Within r2SCAN, KNaSrCaI6 (R3, #146) is found to have a mean electron effective mass of 0.32 electron masses.
Within SevenNet-0 (machine-learned potential), intermetallic Ir7Ni3 (C2/m, #12) (+2.25% biaxial strain in the (001) plane) is found to have an energy relative to the unstrained cell of 15.15 meV/atom and a mean in-plane stress, positive in tension of 7.792 GPa.
intermetallic Rh3Ni2Cu (P3m1, #156) was studied in r2SCAN, where its density of states within about 0.2 eV of the Fermi level equals 1.196 states/eV per atom, its spin polarisation near the Fermi level equals -31.22 % and its largest spin moment on one atom equals 0.945 μB.
intermetallic TaNb2W4Cr (R-3m, #166) was studied in MACE-MPA-0 (machine-learned potential), where its shear modulus (Hill average) equals 102.8 GPa, its Young's modulus (Hill average) equals 275.1 GPa, its elastic constant C11 equals 411.5 GPa, its elastic constant C12 equals 206.3 GPa, its elastic constant C13 equals 227.9 GPa and its elastic constant C33 equals 403.2 GPa.
Within TPSS, α-cristobalite SiO2 (P41212, #92) (+2.25% shear strain between [001] and [100]) is found to have a mean electron effective mass of 0.57 electron masses. Experiment gives SiO2 (amorphous) an electron mass of 0.5 m_e (film, tunnelling effective mass, thermally grown thin oxide, Fowler-Nordheim tunnelling).
Within r2SCAN, WTi2IrO8 (Cmm2) (at 5 GPa) is found to have a longest distance from Ti to its first shell of neighbours of 2.042 Å and a change in volume of -1.883 %.
intermetallic ScNi2 (Fd-3m, #227) (+1% uniaxial strain along [001]) was studied in PBEsol, where its density of states within about 0.2 eV of the Fermi level equals 0.725 states/eV per atom, its energy relative to the unstrained cell equals 0.580 meV/atom and its uniaxial stress, positive in tension equals 1.406 GPa.
Within PET-OMat-S (machine-learned potential), MnBeSe2 (I-42d) (remark: not the ground state) is found to have a shear modulus (Hill average) of 25.49 GPa, a Young's modulus (Hill average) of 67.22 GPa, an elastic constant C11 of 88.80 GPa, an elastic constant C12 of 52.72 GPa, an elastic constant C13 of 49.09 GPa and an elastic constant C33 of 77.84 GPa.
intermetallic LaCo (P63/mmc, #194) was studied in PBEsol+DMFT, where its largest lasting moment of a d shell in the paramagnet equals 0.437 μB, its largest instantaneous moment of a d shell equals 1.472 μB and its mass enhancement of the quasiparticles equals 1.774.
Within PBEsol, MgSbTe2Br (C2/m) is found to have a lowest optical phonon at the zone centre (negative if imaginary) of 35.67 cm⁻¹, a mean electronic relative permittivity of 11.02 and a long-wavelength refractive index (mean over directions) of 3.319.
Within GW (G₀W₀@PBE), the strontium cadmium arsenide SrCd2As2 (P-3m1, #164) is found to have a calculated smallest direct gap of 0.613 eV.
CdTiO3 (Pnma) (-1.6% uniaxial strain along [001]) was studied in HSE06, where its onset of strong absorption (10 per μm) equals 4.084 eV, its reflectance at 589 nm equals 17.47 %, its refractive index at 589 nm equals 2.436, its extinction coefficient at 589 nm equals 0.000, its refractive index at 193 nm equals 1.753 and its extinction coefficient at 193 nm equals 1.138.
Within LDA, intermetallic CoZnAl2 (Cmcm, #63) (remark: doubtful: it includes the strain energy of another functional's geometry) is found to have a formation energy of -0.27 eV per atom.
Within PBEsol, the cerium yttrium rhodium phosphide CeY3Rh4P4 (C2, #5) (+1% biaxial strain in the (001) plane) is found to have a volume of 18.3 Å³ per atom.
Sr2HgPAs (Cmc21, #36) was studied in BLYP, where its volume equals 29.9 Å³ per atom.
Within HSE06, the scandium hafnium nitride Sc3Hf2N4 (R-3m, #166) (-0.5% uniaxial strain along [0001]) is found to have a calculated band gap of 0.00 eV.
Within vdW-DF3-opt1, Ti2Ag (I4/mmm) is found to have a density of states within about 0.2 eV of the Fermi level of 0.747 states/eV per atom and a mean Fermi velocity of 3.262 10⁵ m/s.
Fe5PtCoNi3 (P4mm) (+1.6% biaxial strain in the (001) plane) was studied in PBEsol, where its strain normal to the (001) plane equals -2.115 %.
Within MACE-MPA-0 (machine-learned potential), In3BP4 (Amm2, #38) is found to have a formation energy of 0.00 eV per atom.
Within rSCAN, Ba2AgCuTe2F2 (P-4m2, #115) (remark: doubtful: it includes the strain energy of another functional's geometry) is found to have a formation energy of -2.12 eV per atom.
the gallium bismuth oxide GaBiO4 (Cmmm, #65) was studied in r2SCAN, where its lattice constant a equals 6.567 Å, its lattice constant b equals 6.696 Å, its lattice constant c equals 3.228 Å, its density equals 8.019 g/cm³ and its mean distance to the nearest neighbour equals 2.004 Å.
Within r2SCAN, the scandium tin selenide Sc4SnSe3 (Cmmm, #65) is found to have a volume of 21.7 Å³ per atom.
Within r2SCAN, Lu6Se5 (C2/m) (+1.6% biaxial strain in the (001) plane) is found to have a volume of 23.6 Å³ per atom.
the strontium selenide SrSe2 (C2/c, #15) (on the lattice of CaSe2) was studied in HSE06, where its calculated smallest direct gap equals 1.309 eV.
Within EAM (force field), intermetallic Co2Pd2Ni3 (Cm, #8) (remark: without LO-TO splitting) is found to have a highest zone-center phonon frequency of 257 cm⁻¹.
β-Mn2V2O7 (C2/m, #12) (-0.8% biaxial strain in the (001) plane) was studied in GAM, where its lowest optical phonon at the zone centre (negative if imaginary) equals 63.19 cm⁻¹.
Within r2SCAN, Mg4Se2STe (I-42m, #121) is found to have a density of 3.202 g/cm³, a mean distance to the nearest neighbour of 2.532 Å, a lattice constant a of 6.008 Å, a lattice constant c of 11.92 Å and a mean distance from the Mg site to its 4 nearest neighbours of 2.599 Å.
Within r2SCAN, an atomically thin sheet of zinc indium sulfide ZnIn2S4 (remark: doubtful) is found to have an ionization potential of 6.55 eV.
Within LDA, NbRuFeIn (F-43m) (+3% biaxial strain in the (001) plane) is found to have a density of states within about 0.2 eV of the Fermi level of 0.333 states/eV per atom and a mean Fermi velocity of 1.993 10⁵ m/s.
Within WC, YCuO3 (R-3c) (+1.6% biaxial strain in the (0001) plane) is found to have a density of states within about 0.2 eV of the Fermi level of 0.275 states/eV per atom, an energy relative to the unstrained cell of 5.251 meV/atom and a mean in-plane stress, positive in tension of 5.255 GPa.
Within r2SCAN, BaZrPI (R3m, #160) is found to have a density of 5.439 g/cm³, a mean distance to the nearest neighbour of 2.880 Å, a lattice constant a of 4.139 Å, a lattice constant c of 23.85 Å and a mean distance from the Ba site to its 3 nearest neighbours of 3.086 Å.
Within r2SCAN, intermetallic MoW5Ir4Ni2 (Cm, #8) (+2.4% biaxial strain in the (001) plane, other dimensions held) is found to have a mean distance to the nearest neighbour of 2.728 Å, a shortest distance from Ni to its first shell of neighbours of 2.675 Å and a longest distance from Ni to its first shell of neighbours of 2.820 Å.